{"formula": "rhombohedral InSe (0001) on a cubic AlAs (111)A substrate", "xc": "r²SCAN+rVV10", "work of separation W_sep [J m-2]": 0.414, "minimum interfacial distance [angstrom]": 2.84, "interface dipole (ID) [eV]": -0.455}